| Compound | Space group | Case | Theory | Remark | Surface formation energy [J m-2] |
|---|---|---|---|---|---|
| FeCoAs2 | Pmn21 | (010) surface, 5.2 Å film | PBE | doubtful: it includes the strain energy of another functional's geometry | 1.4 |
| tetragonal Zr$_{2}$Si (101) surface | I4/mcm, tetragonal | 6.2 Å slab | PBEsol | - | 2.2 |
| orthorhombic MoIrO$_{5}$ (010) surface | Amm2, orthorhombic | 3.9 Å slab | PET-MAD-S 1.6 (machine-learned potential) | - | 0.7 |
| rhombohedral Sb | R-3m | (10-11) surface, 14.4 Å film | optB86b-vdW | doubtful: it includes the strain energy of another functional's geometry | 0.5 |